r2SCAN meta-GGA predicts that a (001) slab of HfZrCuSi$_4$ (space group Cmcm) (terminated by HfZrCuSi$_4$ over HfZrCuSi$_4$) has a surface energy σ of 1.84 J m-2.

r2SCAN meta-GGA predicts that the (100) surface of CsBeAsO4 (space group Pna21) (ending in half a plane of Cs2O2 over BeAs, 2 O, O, O, 2 O, BeAs and Cs2O2) has a surface energy σ of 0.44 J m-2.

r²SCAN+rVV10 gives the (001) surface of Bi3SbSe3 (space group P21/m) (ending in SbSe over 2 Bi) a surface energy σ of 0.36 J m-2.

r2SCAN meta-GGA predicts that the (112) surface of LaCo2AsN (space group Cmcm) (ending in Co over As) has a surface energy σ of 0.95 J m-2.

r2SCAN meta-GGA predicts that a (01$\bar{1}$1) slab of Zr$_2$N$_2$S (space group P$\bar{3}$m1) (terminated by N over Zr) has a surface energy σ of 1.07 J m-2.

r²SCAN+rVV10 gives a (110) slab of MnF$_5$ (space group Pnma) (terminated by 2 F over 3 F) (remark: The electron affinity lies outside the usual range, so it may be wrong) a surface energy σ of 0.30 J m-2.

r²SCAN+rVV10 predicts that a (130) slab of ZrS$_3$ (space group Cmcm) (terminated by S over S and ZrS) has a surface energy σ of 0.38 J m-2.

r2SCAN meta-GGA gives a (10$\bar{1}$) slab of Sc$_6$As$_5$Te (space group C2/m) (terminated by Sc over Sc$_4$As$_5$Te) a surface energy σ of 0.65 J m-2.

r²SCAN+U predicts that a (10$\bar{1}$1) slab of NiF$_3$ (space group R$\bar{3}$) (terminated by half a plane of Ni over F) (remark: The electron affinity lies outside the usual range, so it may be wrong) has a surface energy σ of 0.85 J m-2.

r2SCAN meta-GGA predicts that the (110) surface of Ba2CaRuO6 (space group Fm-3m) (ending in 2 O over Ba2CaRuO2) has a surface energy σ of 0.96 J m-2.

r2SCAN meta-GGA gives a (010) slab of Zr$_3$NiPt$_2$ZnAl$_2$ (space group Amm2) (terminated by Zr over Pt) a surface energy σ of 2.15 J m-2.

r2SCAN meta-GGA gives a (001) slab of MoCr$_2$C (space group Cmcm) (terminated by Cr over MoC) a surface energy σ of 3.48 J m-2.

r2SCAN meta-GGA predicts that the (010) surface of α-TiO (space group C2/m) (ending in TiO over TiO) has a surface energy σ of 1.37 J m-2.

r2SCAN meta-GGA gives Er1 H3(10-10) surface (space group P-3c1, no. 165) (H termination above ErH₂) a surface energy σ of 1.19 J m-2.

r²SCAN+U gives a (100) slab of laihunite (Fe$_3$Si$_2$O$_8$) (terminated by O over FeSiO$_2$) a surface energy σ of 0.79 J m-2.

r2SCAN meta-GGA gives the (100) surface of ErIrGe2 (space group Immm) (ending in ErIrGe2 over ErIrGe2) a surface energy σ of 1.55 J m-2.

r2SCAN meta-GGA gives a (103) slab of LiGe (space group I4$_1$/amd) (terminated by Li$_2$Ge over Ge and LiGe) a surface energy σ of 0.68 J m-2.

r²SCAN+U predicts that a (0001) slab of MnSb$_2$O$_6$ (space group P$\bar{3}$1m) (terminated by half a plane of Mn over 3 O) has a surface energy σ of 0.70 J m-2.

r²SCAN+rVV10 gives a (010) slab of Cd$_2$ZnTe$_3$ (space group Cc) (terminated by CdZnTe$_2$ over Te) a surface energy σ of 0.39 J m-2.

r2SCAN meta-GGA gives a (110) slab of Yb$_2$MgSi$_2$ (space group P4/mbm) (terminated by half a plane of Mg over Yb) a surface energy σ of 1.22 J m-2.

r²SCAN+rVV10 predicts that the (001) surface of Ba2MgAl2As4 (space group C2/m) (ending in Ba over As) (remark: The ionisation energy lies outside the usual range, so it may be wrong) has a surface energy σ of 0.82 J m-2.

r²SCAN+U predicts that a (10$\bar{2}$) slab of Na$_4$Fe$_2$O$_5$ (space group P2$_1$/c) (terminated by O over Na$_2$FeO) has a surface energy σ of 1.04 J m-2.

r2SCAN meta-GGA predicts that a (001) slab of ZnSe$_2$O$_5$ (space group Pbcn) (terminated by Se over O) has a surface energy σ of 0.27 J m-2.

r2SCAN meta-GGA gives the (101) surface of Na2LiBe2F7 (space group P-421m) (ending in F (out of 3 F) over Na, 2 F (out of 3 F) and Be) a surface energy σ of 0.39 J m-2.

r2SCAN meta-GGA gives a (001) slab of ZrRhP (space group Pnma) (terminated by Rh over P) a surface energy σ of 1.97 J m-2.

r2SCAN meta-GGA gives a (10$\bar{1}$0) slab of β-V$_2$N (terminated by half a plane of V$_2$N over V$_2$N) a surface energy σ of 3.02 J m-2.

r2SCAN meta-GGA gives a (001) slab of Ho$_2$Zn(SO$_4$)$_2$(TeO$_3$)$_2$ (space group P$\bar{1}$) (terminated by half a plane of Zn over O) a surface energy σ of 0.61 J m-2.

r2SCAN meta-GGA predicts that a (100) slab of full-Heusler ScNi$_2$In (terminated by half a plane of Ni over ScIn) has a surface energy σ of 1.90 J m-2.

r2SCAN meta-GGA predicts that a (0001) slab of indium beta-alumina (InAl$_{11}$O$_{17}$) (terminated by half a plane of InO over Al) has a surface energy σ of 1.09 J m-2.

r²SCAN+rVV10 gives a (001) slab of AuSnAs (space group C2) (terminated by Sn over Au) a surface energy σ of 1.13 J m-2.

r²SCAN+U+rVV10 gives a (001) slab of TiOCl (space group Pmmn) (terminated by Cl over Ti) a surface energy σ of 0.12 J m-2.

r2SCAN meta-GGA predicts that a (01$\bar{1}$2) slab of NiCu (space group R$\bar{3}$m) (terminated by 0.5 Cu (out of NiCu) over NiCu$_{0.5}$ (out of NiCu) and NiCu) has a surface energy σ of 2.15 J m-2.